Calculated properties

Within r2SCAN meta-GGA, Zr2NiGa8 [P4/mmm] is found to have a G-modulus of 43.6 GPa, a Young modulus of 115 GPa, a transverse contraction ratio of 0.32, a volumetric mass density of 7.34 g/cm3, a B of 108 GPa and a universal elastic anisotropy index of 0.18. cubic ZnNiCoNb [F-43m] was studied in r2SCAN meta-GGA, where its G-modulus equals 89.2 GPa, its Young modulus equals 231 GPa, its transverse contraction ratio equals 0.30, its volumetric mass density equals 8.79 g/cm3, its B equals 190 GPa and its universal elastic anisotropy index equals 1.1. Within r2SCAN meta-GGA, Ba2NiRhZn6 [R-3m] is found to have a G-modulus of 23.1 GPa, a Young modulus of 61.2 GPa, a transverse contraction ratio of 0.33, a volumetric mass density of 6.44 g/cm3, a B of 58.2 GPa and a universal elastic anisotropy index of 4.3. rhombohedral RhSrBaGe [R3m] was studied in r²SCAN+rVV10, where its G-modulus equals 7.2 GPa, its Young modulus equals 19.8 GPa, its transverse contraction ratio equals 0.37, its volumetric mass density equals 4.81 g/cm3, its B equals 22.8 GPa and its universal elastic anisotropy index equals 6.9. Within r2SCAN meta-GGA, tetragonal Rh3YAs [I4mm] is found to have a G-modulus of 54.5 GPa, a Young modulus of 147 GPa, a transverse contraction ratio of 0.35, a volumetric mass density of 9.11 g/cm3, a B of 167 GPa and a universal elastic anisotropy index of 0.37. tetragonal TaMgN2 [P4/mmm] was studied in r2SCAN meta-GGA, where its G-modulus equals 201 GPa, its Young modulus equals 485 GPa, its transverse contraction ratio equals 0.21, its volumetric mass density equals 9.55 g/cm3, its B equals 276 GPa and its universal elastic anisotropy index equals 0.13. Within r2SCAN meta-GGA, cubic AgNi4Sc [F-43m] is found to have a G-modulus of 81.9 GPa, a Young modulus of 211 GPa, a transverse contraction ratio of 0.29, a volumetric mass density of 8.29 g/cm3, a B of 166 GPa and a universal elastic anisotropy index of 0.07. La6RhZn5 [Immm] was studied in r2SCAN meta-GGA, where its G-modulus equals 21.2 GPa, its Young modulus equals 56.4 GPa, its transverse contraction ratio equals 0.33, its volumetric mass density equals 6.78 g/cm3, its B equals 54.6 GPa and its universal elastic anisotropy index equals 0.30. HfSbS [C2/m] was studied in r2SCAN meta-GGA, where its G-modulus equals 22.1 GPa, its Young modulus equals 56.4 GPa, its transverse contraction ratio equals 0.27, its volumetric mass density equals 7.81 g/cm3, its B equals 32.3 GPa and its universal elastic anisotropy index equals 5.0. Within r2SCAN meta-GGA, tetragonal In2CoSc3 [P4/mmm] is found to have a G-modulus of 45.3 GPa, a Young modulus of 115 GPa, a transverse contraction ratio of 0.26, a volumetric mass density of 5.81 g/cm3, a B of 80.5 GPa and a universal elastic anisotropy index of 1.3. monoclinic C3H18ClLaNO13P3 [Cc] was studied in r²SCAN+rVV10, where its G-modulus equals 15.9 GPa, its Young modulus equals 40.4 GPa, its transverse contraction ratio equals 0.28, its volumetric mass density equals 2.38 g/cm3, its B equals 28.6 GPa and its universal elastic anisotropy index equals 1.2. Within r2SCAN meta-GGA, Pr4N2Se3 [C2/c] is found to have a G-modulus of 33.7 GPa, a Young modulus of 86.8 GPa, a transverse contraction ratio of 0.29, a volumetric mass density of 6.16 g/cm3, a B of 67.3 GPa and a universal elastic anisotropy index of 0.50.